First-principles data

Task: estimate the LDA result for InN4Sc3 (space group P4/mmm, no. 123).
Answer: theoretical smallest direct gap 0.259 eV

Task: estimate the evGW0@r2SCAN result for NaS2Sc (space group R-3m, no. 166).
Answer: theoretical smallest direct gap 4.871 eV